formula & case & theory & remark & ¹⁷O QCC (C_Q) [MHz] & η (EFG) \\
\hline
amorphous ternary oxide containing gallium and zinc in a mole ratio of 1 to 5 & O atom (bonded to 1 Ga and 3 Zn at 1.92 to 2.15 Å), defect-free, melt-quenched sample 1 & r²SCAN & such values missed their lab check; a learned potential made the glass & -2.31 & 0.12 \\